HSE06 gives InGeSe₃ (P3̄1m) a theoretical direct gap Eg^dir of 1.83 eV and a theoretical band gap in the presence of spin-orbit coupling of 1.38 eV.

PBEsol gives Ti6ZnSn (P-6m2) a net spin moment of 0.00 μ_B/atom.

r2SCAN+rVV10 predicts that AgPt₂Se₃ (P3̄m1) has a shear modulus μ of 26 GPa and an elastic modulus of 69 GPa.

r2SCAN+rVV10, against HSE06's band edges predicts that Mn on In's site in AgHg2InS4 (Cm) has an acceptor CTL w.r.t. VBM of 0.10 eV and a trap depth of the deepest defect level, relative to the nearest band edge of 0.10 eV.

r²SCAN predicts that the (001) Ti₂Zn₂Al surface (P4/m) has a surface energy of 1.90 J m⁻².

r²SCAN gives the (111) TaBe₁₂ surface (I4/mmm) a surface energy of 2.51 J m⁻².

r2SCAN+U predicts that CuFe2V3O12 (P-1) has a largest atomic magnetic moment of 3.94 μ_B, a net magnetization of 0.00 T and an energy advantage of parallel spin alignment over the best alternative arrangement of -6 meV per magnetic atom.

r²SCAN predicts that Heusler Co₂TiSi has a largest atomic magnetic moment of 1.17 μ_B, a net magnetization of 0.50 T, an absolute value of the spin polarization at EF of 100 % and an energy advantage of parallel spin alignment over the best alternative arrangement of 144 meV per magnetic atom. Experimentally, it has a saturation moment per atom of 0.49 μB (L2_1).

r²SCAN gives La₂ZnTiO₆ (P2₁/c) a mass density of 6.54 g cm⁻³, a formation energy with respect to competing phases of -2 meV/atom and an E_coh of 6.38 eV per atom.

HSE06+D3 predicts that ZB InAs has a net spin moment of 0.00 μ_B/atom.

RPBE gives Li₃Cd₃Sn (P6₃/m) (remark: −0.53 eV and −1.33 eV on other faces) a RPBE-calculated adsorption energy E_ads for OH of -0.98 eV.

DD-RSH-CAM, as a correction to r2SCAN gives the (100) Ba₄Bi₂O surface (I4/mmm) (remark: the crystal distorts in a learned potential) a DD-RSH-CAM ionization potential of 2.95 eV and a DD-RSH-CAM electron affinity of 1.82 eV.